Simulation summary

Formula & Symmetry & Theory & net magnetic moment μ [μB per atom] \\
\hline
MgPd2PtAl2 & Pmc21 & r2SCAN & 0.00 \\